Crystal; Symmetry; Case; Method; Remark; First (lowest) phonon-scattering resonance frequency, from phase shifts, whether sharp or broad [THz]
zinc-blende GaAs; F-43m; Cd on Ga's site, charge -1; PBEsol (partly with r2SCAN force constants) + T-matrix; "not checked against measurements; the defect's scattering is probably a little low; a charged defect's resonance can depend on the cell's size"; 1.6
alpha-GaN; -; substitutional W impurity at the Ga site (WGa), charge state +3; r2SCAN + T-matrix; "not checked against measurements; the defect's scattering is probably a little low; a charged defect's resonance can depend on the cell's size"; 3.8
ZnInGaO4; R3m; substitutional As impurity at the Ga site (AsGa), ordered approximant, zero net defect charge; HSE06 (partly with r2SCAN force constants) + T-matrix; "not checked against measurements; the real, disordered material conducts heat much less well"; 2.0
zinc-blende Ge0.5Si0.5; -; Li at an interstitial site (Li_i), ordered cell, defect charge +1; HSE06 (partly with r2SCAN force constants) + T-matrix; "not checked against measurements; the real, disordered material conducts heat much less well"; 4.9